Calculated properties

SrRuGa3 (space group No. 107) by DFT-HSE06 => computed band gap 0.0 eV
AuGeAs2 (space group No. 12), (010) biaxial strain, ε = -0.75% by DFT-HSE06 => computed band gap 0.0 eV
Cs2KCuF6 (space group Fm-3m), -0.8% biaxial strain in the (111) plane by HSE12 => computed band gap 5.1 eV
Zn2Mg2SeTe3 (space group No. 160), -1% strain applied along the [11-20] axis by DFT-HSE06 => computed band gap 2.4 eV
Mg2SiO4 (space group P-3m1), +3.6% uniaxial strain along [11-20] by vdW-DF2 => computed band gap 4.4 eV; vs experiment: unstrained Mg2SiO4 (forsterite, Pnma): band gap 8.8 eV
Ga5As4Sb (space group No. 8) by DFT-PBEsol (remark: doubtful: the gap is so narrow that the bands may be crossed or inverted) => computed band gap 0.1 eV
Li2MgCdAs2 (space group No. 115), at the lattice parameters of Li2MgCdP2 by DFT-r2SCAN => computed band gap 1.5 eV
NaAlTe2 (space group No. 140) by M06-HF => computed band gap 6.6 eV
TiMo5 (space group No. 65) by DFT (LDA) => computed band gap 0.0 eV
Hf2ZnGa (space group No. 123) by DFT-HSE06 => computed band gap 0.0 eV
La4Sn3Ge (space group No. 8) by DFT-r2SCAN => computed band gap 0.0 eV
CsRbGeBr4 (space group No. 107) by DFT-HSE06 => computed band gap 1.8 eV
LaPtSbO6 (space group No. 149), +1.6% biaxial strain in (0001), no Poisson relaxation by DFT (LDA) => computed band gap 2.4 eV
Mg2V2O7 (space group C2/m) by HSEsol => computed band gap 4.1 eV
CoPdAg2In (space group No. 156) by AM05 => computed band gap 0.0 eV
Ti4IrRh (space group No. 123) by r²SCAN+D3(BJ)-ATM+SOC => computed band gap 0.0 eV
Ba2LaNbO6 (space group No. 87), +1.6% strain applied along the [100] axis by revM11 => computed band gap 10.2 eV